Calculated properties

DFT (PBE) predicts that hexagonal LiNbS2 (P-6m2) (biaxial ε∥ = -1%, (0001) plane) has a density of states within about 0.4 eV of the Fermi level of 0.328 states/eV per atom, an energy relative to the unstrained cell of 1.855 meV/atom and a mean in-plane stress, positive in tension of -1.797 GPa. DFT (PBE) predicts that cubic TlSe (Pm-3m) has a density of states within about 0.2 eV of the Fermi level of 0.918 states/eV per atom, a mean Fermi velocity of 4.996 10⁵ m/s and an energy relative to the I4/mcm structure of 197.8 meV/atom. DFT-LDA gives cubic CrSe2 (Pa-3) (remark: doubtful: it includes the strain energy of another functional's geometry) an energy relative to the octahedral (1T) structure of 37.78 meV/atom. DFT (PBEsol) gives rhombohedral ordered Sn0.125Si0.875 (R3) a density of 3.394 g/cm³, a mean distance to the nearest neighbour of 2.379 Å, a lattice constant a of 9.643 Å, a lattice constant c of 5.747 Å and a mean distance from the Sn site to its 4 nearest neighbours of 2.612 Å. SevenNet-l3i5 (machine-learned potential) gives monoclinic LaGaO3 (C2/m) a formation energy of -2.64 eV/atom. hybrid DFT (HSE06) predicts that PbTiO2S (P4/mmm) has a calculated smallest direct gap of 0.938 eV. CHGNet 0.3.0+D3(BJ) (machine-learned potential) gives tetragonal Hf3ZrSi4S4 (I4mm) (biaxial ε∥ = +0.8%, (100) plane) a volume of 16.6 Å³/atom. HSE06@PBE predicts that monoclinic HfSi5Ge6 (C2) has a calculated band gap of 0.92 eV.